Calculated properties

At the rev-vdW-DF2//r²SCAN+rVV10 level, the etch step (*O)2SiF2 + Cl(g) → (*O)SiClF2 + *O• (Cl• breaking the Si-O back bond, from the Si side; once the site has reacted with 1 HF) on α-cristobalite SiO2(101), θ(F) = 4.9 nm⁻² (periodic surface cell, 1.63 nm² in area) (remark: r2SCAN+rVV10 missed its lab check on barriers; semilocal DFT tends to lower or remove radicals' barriers) shows an activation barrier (from the adsorbed state) of 1.27 eV, a reverse barrier of 0.20 eV and an overall barrier (largest rise from any state to a later one) of 1.27 eV.

According to r²SCAN+rVV10, rearranged OH-terminated amorphous InGaZnO4 after adsorption of 5.2 HCl/nm² (periodic surface cell, 1.16 nm² in area) (remark: a rebuilt layer, which a real surface needn't reach; one patch of a glass that a learned potential made) has a mean Bader charge after the modification (surface Ga bonded to 1 Cl of the added atoms) of 1.90 e, a mean length of the intact back bonds to O before the modification (surface Ga bonded to 1 Cl of the added atoms) of 1.843 Å and a mean length of the intact back bonds to O after the modification (surface Ga bonded to 1 Cl of the added atoms) of 1.859 Å.

According to HSE06 on r²SCAN+rVV10 geometries, monoclinic (P21/c) Hf0.5Zr0.5O2 with Sr on 3.12% of the cation sites, compensating vacancies on 1.56% of the O sites and uncompensated vacancies on 1.56% of the O sites (stress-free, one quasi-random Zr16Hf15SrO62 cell) (remark: not checked against measurements) has a theoretical band gap (counting any defect levels) of 1.91 eV.

According to LAK on r²SCAN geometries, a Zn atom (bonded to 4 O at 1.95 to 2.08 Å) in amorphous multicomponent oxide with In, Ga and Zn cations in a mole ratio of 1:4:1 (non-defective cell, melt-quench realization 3) (remark: such values missed their lab check; a learned potential made the glass; the sign means little, as η is near 1) has a quadrupole coupling C_Q of ⁶⁷Zn of 21.1 MHz.

At the r²SCAN+rVV10 level, a short-circuited Cr(001)/BaTiO3(001)/Cr(001) capacitor with a tetragonal P4mm film (17 cation planes thick, ending in BaO, bcc Cr strained to fit the film, started as one domain, polarity named as it started) (remark: not checked against measurements; the film split into two opposed domains, so its polarization and field are only means; carriers spilled into the film in r2SCAN+rVV10, so barriers and fields reflect a pinned band edge, not the interface; rough, as the potential in the film isn't linear) shows an out-of-plane electric field in the film (negative if it opposes the polarization) of 0.0 MV/cm.

At the HSE06 (partly with r²SCAN force constants) + T-matrix and Boltzmann transport level, interstitial Cr in wurtzite AlN (P63mc) (charge +3, 3 unpaired electrons, no free-carrier scattering, 1e20 defects/cm³, averaged over directions) (remark: the same calculation in r2SCAN missed its lab check on dopants that give free carriers; the defect's scattering is probably a little low; leaves out scattering by the defect's spin or reorientation) shows a lattice thermal conductivity at 200 K of 211 W/(m K), a lattice thermal conductivity at 400 K of 109 W/(m K) and a lattice thermal conductivity at 600 K of 78.4 W/(m K).

According to HSE06-D3(BJ)//r²SCAN+rVV10, the reaction O-SnMe3* + H2O → O-SnMe2(OH)* + CH4 (co-reactant's ligand exchange; following O-H* + SnMe4 → O-SnMe3* + CH4; the grafted Sn is bonded to one O of the surface) on hydroxylated rutile-phase SnO2(110) bearing 4.7 terminal and 4.7 bridging OH groups per nm² (slab model with a 1.29 nm² lateral cell) (remark: not checked against measurements; sensitive to the slab's thickness) has an adsorption energy before reaction (negative if bound) of -0.71 eV.

According to r²SCAN on HSE06 geometries, F replacing O adjacent to a vacancy on the Mg sublattice in Mg1 O1 (charge 0, spin 1/2, about C4v symmetry, nucleus: O with 5 Mg at 2.14 to 2.23 Å, with the most spin) (remark: HSE06, which gave the structure, may spread the hole too far; in a test radical the isotropic part was over 25% off the all-electron value) has an isotropic ¹⁷O hyperfine coupling a of -76.8 MHz and an axial ¹⁷O hyperfine coupling b (A∥ = a + 2b) of -91.3 MHz.

At the HISS level, an O vacancy with 2 Al substituting for 2 neighboring Hf near the a-HfO2/a-InGaZnO4 interface (at a depth of 0.0 Å in amorphous HfO2 from interface 1) (remark: one site in one model; the defect moves or rebonds away from this site; includes a wider rearrangement of the stack; involves a charge at which the stack's own anions bond to each other; an unsure charge correction; the same calculation in HSE06 missed its lab check) shows a transition level above valence band of amorphous InGaZnO4 (+2/0) of 1.61 eV.

At the LDA level, Hf0.5Zr0.5O2 (Pca2₁) (coherent with the (011) plane of the polar phase at +3% biaxial strain, in its own most stable orientation, one SQS supercell (Hf16Zr16O64)) (remark: not checked against measurements) shows a theoretical band gap of 3.97 eV.

According to HSE06 on r²SCAN geometries, an In atom (neighbours O at 2.11, 2.14, 2.29, 2.31 and 2.35 Å; H at 1.80 Å; nearest metal Ga at 3.19 Å; 1.8 Å from the defect) at two interstitial H from a split H2 (charge 0; as one H on metal and a hydroxyl; the metals nearest to either H are In at 1.8 Å, Ga at 2.3 Å, In at 2.7 Å, In at 2.7 Å and In at 2.8 Å) in non-crystalline In-Ga oxide of metal composition In:Ga = 1:1 (remark: such values missed their lab check, which had only other elements; a learned potential made the glass) has a quadrupole coupling C_Q of ¹¹⁵In of -305 MHz and a field-gradient asymmetry η of 0.60.

At the r²SCAN+rVV10 level, the band of the O-H stretch of hydrogen-bonded OH bonded to two Hf (the higher in wavenumber of 2 such; one mode per cell) at the reacting site after the step O-H* + O-HfCl3* → (O)2HfCl2* + HCl (earlier: HfCl4 binds at O-H and loses Cl as HCl; one surface proton had also moved) on hydroxylated (001) face of monoclinic-phase HfO2 with bridge-bonded OH at an areal density of 7.6 nm⁻² (computational cell 1.1 nm² in area) (remark: not checked against measurements; the product may have lower forms) shows an infrared intensity (per cell, field normal to the surface) of 3.2 km/mol.

At the r²SCAN on HSE06 geometries level, Nb replacing Zr adjacent to a native O interstitial in monoclinic ZrO2 (No. 14) (charge -2, spin 1/2, about C1 symmetry, nucleus: O with 3 Zr at 2.15 to 2.25 Å and 1 Nb at 2.33 Å, 2.33 Å from the atom with the most spin) shows a quadrupole coupling eQVzz/h of ¹⁷O of -0.74 MHz and a net spin on the atom (in its Voronoi cell) of 0.022 electrons.

At the TASK on r²SCAN+rVV10 geometries level, 2H-MoSe2 (space group P63/mmc) with I replacing 2.08% of the Se atoms (6.7×10²⁰ cm⁻³) (layered bulk, neutral dopants in a periodic supercell, undoped r2SCAN+rVV10 lattice parameters, without SOC) (remark: not checked against measurements; its carriers are neither clearly free nor bound) shows a magnetic moment per dopant of 0.87 μB, a magnetic moment on I of 0.03 μB and a magnetic moment on I's neighbors of 0.81 μB.

According to RPBE ΔSCF on r²SCAN+rVV10 geometries, an O atom (bonded to 3 Al of the surface) of reacted CO2 (split into O (on Al) and CO (on Al)) on pristine Al(111) (adsorbate coverage of 0.91 per nm²) (remark: its lab check passed, but had no case like this; other products may be lower) has a core-level O 1s binding energy (from the Fermi level, calibrated to one measured line) of 530.82 eV.

At the HSE06 level, an added C atom (bonded to 1 O at 1.13 Å and 1 C at 1.34 Å with an angle of 174°; 1.1 Å into the amorphous SiO2 from the interface) at interstitial C (charge +1; spin moment 1 μB; 1.1 Å into the amorphous SiO2 from the interface) in a stack of SiO2 on a 4H-SiC(1-100) substrate (remark: one small model of the interface; includes a wider rearrangement of the stack; atoms move off their sites) shows an intrinsic-atomic-orbital (IAO) charge of C (ground state) of 0.56 e.